First-principles data

Within DFT (r2SCAN), ScZr3N5 (Cm, #8) (nonmagnetic calculation) is found to have a formation energy per atom of -1.9 eV atom⁻¹.